DFT-PBEsol gives Al replacing Mg in intermetallic Mg2Pt (space group No. 140) (1/16 substitution) an electronic DOS in a window of about ±0.4 eV centered on the Fermi energy of 0.327 states/eV per atom.

DFT (LDA) predicts that P replacing C in a sheet of Nb2CSe2 (1/9 substitution) has an electronic DOS in a window of about ±0.4 eV centered on the Fermi energy of 0.244 states/eV per atom.

DFT (LDA) gives HfPtPd2Te8 (space group P3m1) an electronic DOS in a window of about ±0.4 eV centered on the Fermi energy of 0.428 states/eV per atom.

DFT-r2SCAN gives neutral antisite Sb on the Y sublattice (next to 1 Ge, 2 Sb and 3 Se) in Y6Ge2SbSe3 (space group No. 2) (36-atom simulation cell) an electronic DOS in a window of about ±0.4 eV centered on the Fermi energy of 0.210 states/eV per atom.

HSE12s predicts that intermetallic Pd2CuSn4 (space group No. 12) has an electronic DOS in a window of about ±0.4 eV centered on the Fermi energy of 0.316 states/eV per atom.

DFT-HSE06 predicts that Mn replacing Mg (next to 5 Au, 3 In and 6 Mg) in intermetallic Mg4Au3In (space group No. 166) (25% Mn substitution) has an electronic DOS in a window of about ±0.4 eV centered on the Fermi energy of 0.272 states/eV per atom, a spin polarisation of the electronic states near the Fermi level of -10.13 %, a cell spin magnetic moment of 4.291 μ_B and a largest on-site spin moment of 4.449 μ_B.

DFT-HSE06 predicts that tantalum ruthenium boride (TaRu3B) (space group No. 221) has an electronic DOS in a window of about ±0.4 eV centered on the Fermi energy of 0.201 states/eV per atom.

DFT-HSE06 gives Y replacing Zr (14-fold site) in intermetallic Zr3Pt5 (space group No. 123) (1/12 substitution) an electronic DOS in a window of about ±0.4 eV centered on the Fermi energy of 0.367 states/eV per atom.

BLYP gives TaTi2Ni3Al18 (space group C2) an electronic DOS in a window of about ±0.4 eV centered on the Fermi energy of 0.389 states/eV per atom.

DFT-PBEsol gives N replacing C (site 2 of 3) in Ti6C5F (space group No. 12) (1/20 substitution) an electronic DOS in a window of about ±0.4 eV centered on the Fermi energy of 0.323 states/eV per atom.

OFR2 predicts that Ta4HfB6 (space group P2/m) has an electronic DOS in a window of about ±0.4 eV centered on the Fermi energy of 0.182 states/eV per atom.

DFT-r2SCAN predicts that LaAuGe (space group P63/mmc) has an electronic DOS in a window of about ±0.4 eV centered on the Fermi energy of 0.448 states/eV per atom.

TASK gives a neutral Ca vacancy (site 1 of 2) in calcium chromium nitride (Ca3CrN3) (space group No. 63) (28-atom simulation cell) an electronic DOS in a window of about ±0.4 eV centered on the Fermi energy of 0.205 states/eV per atom, a spin polarisation of the electronic states near the Fermi level of 59.68 % and a cell spin magnetic moment of 2 μ_B.

DFT-r2SCAN gives scandium iridium rhodium boride (Sc2Ir3Rh3B4) (space group No. 10) an electronic DOS in a window of about ±0.4 eV centered on the Fermi energy of 0.381 states/eV per atom.

AM05 gives Zr substituting for Sc in ScNi2P2 (space group P-3m1) (1 in 6) an electronic DOS in a window of about ±0.4 eV centered on the Fermi energy of 0.700 states/eV per atom.

DFT (LDA) predicts that Ni replacing Ir in intermetallic CrIr3 (space group No. 221) (16.7% Ni substitution) has an electronic DOS in a window of about ±0.4 eV centered on the Fermi energy of 1.042 states/eV per atom, a spin polarisation of the electronic states near the Fermi level of 33.77 %, a cell spin magnetic moment of 2.279 μ_B and a largest on-site spin moment of 1.411 μ_B.

DFT-PBEsol predicts that Os substituting for Ru (site 1 of 3) in Ca2Ru3CoGe4 (space group P-4m2) (1 in 9) (remark: doubtful: it relaxed to a cell whose proportions differ from the given one's by over 8%) has an electronic DOS in a window of about ±0.4 eV centered on the Fermi energy of 0.595 states/eV per atom.

DFT-PBEsol gives neutral antisite Rh on the Ru sublattice (next to 5 Rh and 7 Ru) in intermetallic Ru4Rh3 (space group No. 176) (28-atom simulation cell) an electronic DOS in a window of about ±0.4 eV centered on the Fermi energy of 1.062 states/eV per atom.

HISS predicts that intermetallic Mg14GaSn (space group No. 187) has an electronic DOS in a window of about ±0.4 eV centered on the Fermi energy of 0.355 states/eV per atom.

DFT-PBEsol gives neutral antisite Bi on the Te sublattice (site 1 of 2) in yttrium bismuth telluride (Y4BiTe3) (space group No. 139) (40-atom simulation cell) (remark: doubtful: the average over energy may be far from the value at the Fermi level itself, and can even change the other way) an electronic DOS in a window of about ±0.4 eV centered on the Fermi energy of 0.490 states/eV per atom.

r²SCAN+SOC gives a neutral Ru vacancy (next to 9 Al, 4 Ni and 1 Ru) in intermetallic Ru3NiAl6 (space group No. 38) (30-atom simulation cell) an electronic DOS in a window of about ±0.4 eV centered on the Fermi energy of 0.274 states/eV per atom.

HSE12 gives neutral antisite Sr on the Pt sublattice in intermetallic SrCa3Pt (space group No. 221) (40-atom simulation cell) an electronic DOS in a window of about ±0.4 eV centered on the Fermi energy of 0.547 states/eV per atom.

HSE12s predicts that Au substituting for Pt (next to 8 Pt and 4 Sc) in ScPt5Pd2 (space group C2/m) (1 in 20) has an electronic DOS in a window of about ±0.4 eV centered on the Fermi energy of 0.683 states/eV per atom.

HSEsol gives a neutral C interstitial in intermetallic Pt3Cu8 (space group No. 12) (33-atom simulation cell) (remark: doubtful: the k-mesh, or the interpolation on it, may be too coarse) an electronic DOS in a window of about ±0.4 eV centered on the Fermi energy of 0.258 states/eV per atom.